Computed values

## Zr2Sn2S5Se3 in P3m1, no. 156, pressure: 8 GPa
TPSSh results
calculated band gap: 0.62 eV